Simulation summary

## Ga4Pd2RhSr (space group R-3m)
r²SCAN results
Ga 4p electron count per atom (filled states): 2.2
centre of gravity of the occupied Ga 4p states with respect to the Fermi energy: -3.29 eV